{"compound": "silicon carbide (SiC)", "space_group": "No. 186", "system": "Al substituting for Si at the C-core basal-plane 90° Shockley partial, 4H polytype, Burgers vector 1/3⟨1-100⟩, line along ⟨11-20⟩, glide plane (0001), core structure: glide set, with the single-period reconstruction, one defect per 12.3 Å of line", "method": "dielectric-dependent r²SCAN hybrid on r²SCAN geometries", "remark": "the same calculation in r2SCAN missed its lab check in Si", "defect–dislocation binding energy for q = -1, positive for attraction [eV]": 0.50}
{"compound": "gallium(III) arsenide (GaAs)", "system": "Sn at the Ga position next to N at the As position, lowest-energy configuration for each charge state", "method": "DD-r²SCAN", "remark": "the pair may not be bound", "(+1/0) donor level above the valence band [eV]": 0.96, "pressure coefficient of ε(+1/0) − EV [meV/GPa]": 19, "shift per unit pressure of the (+1/0) trap depth measured from the conduction band edge, EC − ET [meV/GPa]": 94}
{"compound": "corundum (aluminum oxide)", "system": "Be at the Al position, charge +1, spin 1, about C1 symmetry, nucleus: O with 3 Al at 1.89 to 1.98 Å, with the most spin, mean of 2 alike", "method": "HSE06", "isotropic ¹⁷O hyperfine constant A_iso [MHz]": -25.9, "¹⁷O anisotropic hfi parameter (A∥ − a)/2 [MHz]": -59.8, "nuclear quadrupole coupling constant of ¹⁷O [MHz]": -12.5, "asymmetry parameter η": 0.19, "local spin population from Voronoi analysis [electrons]": 0.775, "spin-up minus spin-down s occupation in the atom's PAW sphere [electrons]": 0.012}
{"compound": "gas-phase abstraction Rh(EtCp)(cod) + H → Rh(cyclo[C(CHCH3)CHCHCHCH])(cod) + H2", "system": "cod: 1,5-cyclooctadiene", "method": "ωB97M-V//ωB97X-D3(BJ)", "Eckart tunneling coefficient of the highest-lying transition state at 100 °C": 3.1, "Eckart tunneling coefficient of the highest-lying transition state at 200 °C": 2, "Eckart tunneling coefficient of the highest-lying transition state at 300 °C": 1.6, "Eckart tunneling coefficient of the highest-lying transition state at 400 °C": 1.4}
{"compound": "amorphous Ga-Zn-O with Ga:Zn = 5:1", "system": "O atom (bonded to 3 Ga; 3.65 Å from the defect) at an O vacancy holding two H (charge +2; as one H on metal and a hydroxyl; the missing O was bonded to 3 Ga; nearest metals Ga at 1.6 Å, Ga at 2.6 Å, Ga at 3.0 Å, Ga at 3.3 Å and Ga at 3.3 Å)", "method": "HSE06 on r²SCAN geometries", "remark": "such values missed their lab check; a learned potential made the glass", "oxygen-17 quadrupolar coupling C_Q [MHz]": 5.27}
{"compound": "NH3 adsorbed on Ir(211) precovered with 1.6 hfac per nm²", "system": "1.82 nm² cell, hfac: hexafluoroacetylacetonate", "method": "r²SCAN+rVV10//rev-vdW-DF2", "remark": "the same calculation in rev-vdW-DF2 missed its lab check on clean surfaces; the clean surface's cell may differ in width", "change in E_ads with respect to the pristine surface (positive = less strongly bound) [eV]": -0.34}
{"compound": "Si-N cleavage reaction in the SiN_x wet etch by aqueous H₃PO₄ (model cluster SiF₃-N(SiH₃)₂)", "system": "4 extra explicit H2O, [etchant] = 1 M, associative pathway", "method": "ωB97M-V/C-PCM//B3LYP-D4", "remark": "this method missed its lab check; the change with temperature is unreliable; ωB97M-V's Si-N barriers are far below those from measured etch rates", "per-bond log10 TST rate (rate in s⁻¹) for 1 M etchant at T = 80 °C": 4.8, "per-bond log10 TST rate (rate in s⁻¹) for 1 M etchant at T = 160 °C": 4.3}
{"compound": "wurtzite AlN", "space_group": "P63mc", "system": "B on Al's site next to interstitial N, charge +1, Cs symmetry, local vibrational mode: the highest of 2, mainly a stretch of N-N", "method": "r2SCAN", "remark": "the ground state's spin is unsure", "Δω_harm (¹⁴N → ¹⁵N at the defect N) [cm⁻¹]": -25.0, "¹⁴N → ¹⁵N isotope shift of the harmonic frequency for an N atom 1.28 Å from the defect N atom [cm⁻¹]": -23.8}